Simulation summary

Q: What does the study of doping limits (r2SCAN, against HSE06's band edges) give for cubic O8Sr6Zr (space group Fm-3m)?
A: The n-type doping limit below the CBM is -0.05 eV and the p-type Fermi-level pinning energy above the valence-band maximum is 1.63 eV.

Q: What does r2SCAN+rVV10 give for rhombohedral Mg2Sb2Sr2Te (space group R-3m)?
A: The magnetization M is 0.00 μB per atom.

Q: What does r2SCAN+rVV10 give for hexagonal Bi3Mn4Sn (space group P6_3/mmc)?
A: The magnetization M is 1.87 μB per atom.

Q: What does r2SCAN give for Ba4Ag2O (space group P21/m)?
A: The magnetization M is 0.00 μB per atom.

Q: What does r2SCAN give for tetragonal CaGeN2 (space group I-42d)?
A: The shear elastic modulus is 54.8 GPa and the elastic modulus (E) is 144 GPa.

Task: estimate the r2SCAN result for orthorhombic K2S2Zn (space group Ibam).
Answer: bulk elastic modulus 29 GPa

Q: What does HSE06+D3 give for triclinic Cl12H10N2S16ThW6 (space group P-1)?
A: The mean atomic volume is 19.3 Å³ per atom.

Q: What does r2SCAN+rVV10 give for the (10-11) rhombohedral BiSn2Sr surface (space group R-3m)?
A: The work function φ is 3.22 eV.

Q: What does r2SCAN give for the (01-13) trigonal In3Pt2 surface (space group P3m1)?
A: The specific surface energy is 0.83 J/m².

Q: What does LDA give for cubic Be7Pd16Ti6 (space group Fm-3m)?
A: The magnetization M is 0.00 μB per atom.

Task: estimate the r2SCAN, at 300 K with vibrations result for orthorhombic Mg8O32S7W (space group Cmm2).
Answer: equilibrium volume at room temperature (r2SCAN + phonons) 11.55 Å³ per atom

Task: estimate the r2SCAN result for the (103) surface of MnNi2 (space group Immm).
Answer: work function φ 4.41 eV

Task: estimate the r2SCAN result for the (001) tetragonal AlGaRe surface (space group I4mm).
Answer: specific surface energy 1.20 J/m²

Q: What does DD-r2SCANH with spin-orbit coupling give for AgCuCdGeSe4 (space group I-4)?
A: The DD-r2SCANH minimum direct gap minus fundamental gap is 0.00 eV.

Task: estimate the r2SCAN result for orthorhombic CaGe2Ru2 (space group Fddd).
Answer: average energy of a set of vacancies 2.40 eV

Task: estimate the r2SCAN result for orthorhombic AgLuSe2 (space group Pnma).
Answer: formation energy per atom -1.35 eV per atom

Q: What does r2SCAN give for tetragonal K2LiNa12 (space group P4_2/mnm)?
A: The formation energy per atom is 0.03 eV per atom.

Task: estimate the r2SCAN result for Ti16Ga7C8Br (space group P-6m2).
Answer: shear elastic modulus 110 GPa and elastic modulus (E) 264 GPa

Task: estimate the r2SCAN+rVV10 result for tetragonal Co2Ga4GeZn (space group P4_2/m).
Answer: density 7.40 g cm⁻³, atomisation energy per atom 3.60 eV per atom and total density of states (TDOS) at EF 0.213 per eV per atom

Q: What does r2SCAN give for rhombohedral BaCaIN (space group R3m)?
A: The magnetization M is 0.00 μB per atom.

Q: What does r2SCAN+rVV10 give for orthorhombic Ag2HgO4Si (space group Fmm2)?
A: The mean atomic volume is 14.1 Å³ per atom.

Q: What does r2SCAN+rVV10 give for a neutral missing Cu atom (V_Cu) in hexagonal Cu3Hf5In3Pt2Sn2 (space group P6_3mc)?
A: The total magnetic moment change ΔM upon vacancy formation is 0.00 Bohr magnetons.

Task: estimate the r2SCAN result for rock-salt InAs (space group Fm-3m).
Answer: shear elastic modulus 33 GPa and elastic modulus (E) 86 GPa
As measured, InAs (F-43m) has a shear modulus of 28 GPa and a Young's modulus of 74 GPa.

Q: What does the study of a magnetic slab (r2SCAN) give for tetragonal Co4FeMnSi2 (space group P4/mmm) (face: (0 0 1))?
A: The calculated single-spin-channel gap at the surface of a magnetic metal is 0.00 eV.